Simulation summary

transition-state theory on ωB97M-V//r²SCAN+rVV10 predicts that the reaction O-Ni(C5H5)* + H2S → O-Ni(SH)* + CpH (co-reactant's ligand exchange; following O-H* + NiCp2 → O-Ni(C5H5)* + CpH; the grafted Ni is bonded to one O of the surface) on α-cristobalite SiO2(101) surface with a single-silanol density of 4.9 nm⁻² (1.63 nm² surface cell) (remark: r2SCAN+rVV10 missed its lab check on barriers; a spin crossing wasn't calculated) has a log10 of the gas-surface reaction rate in s⁻¹ per free site at a reactant gas pressure of 1 Torr and 100 °C of -14.7, a log10 of the gas-surface reaction rate in s⁻¹ per free site at a reactant gas pressure of 1 Torr and 200 °C of -11.4, a log10 of the gas-surface reaction rate in s⁻¹ per free site at a reactant gas pressure of 1 Torr and 300 °C of -9.2, a log10 of the gas-surface reaction rate in s⁻¹ per free site at a reactant gas pressure of 1 Torr and 400 °C of -7.6, a log10 of the rate constant in s⁻¹ from the adsorbed state at 100 °C of -6.9 and a log10 of the rate constant in s⁻¹ from the adsorbed state at 200 °C of -2.8.